Calculated properties

| formula | case | functional | remark | mean energy of the lowest majority-spin W d level in the conduction band (above the valence band edge) [eV] | bottom of the lowest majority-spin W d level in the conduction band (above the valence band edge) [eV] | top of the lowest majority-spin W d level in the conduction band (above the valence band edge) [eV] | occupation of the lowest conduction-band W d level in the majority spin channel [%] | share on W of the lowest majority-spin W d level in the conduction band [%] |
|---|---|---|---|---|---|---|---|---|
| InGaZnO4 (space group R3m) doped with 1.4×10²¹ cm⁻³ W on 11.1% of the Ga sites | crystalline, separate Ga and Zn layers, periodic dopants (q = 0, site sym. m), undoped r2SCAN cell, w/o SOC | r2SCAN | not checked against measurements; another form is close in energy, and other methods may prefer it | 2.47 | 2.44 | 2.49 | 100 | 71 |
| InGaZnO4 (space group R3m) doped with 3.1×10²¹ cm⁻³ W on 25% of the Zn sites | crystalline, separate Ga and Zn layers, periodic dopants (q = 0, site sym. m), undoped r2SCAN cell, w/o SOC | HSE06 on r2SCAN geometries | not checked against measurements; another form is close in energy, and other methods may prefer it; the valence band edge is ill-defined | 2.57 | 2.24 | 2.74 | 100 | 75 |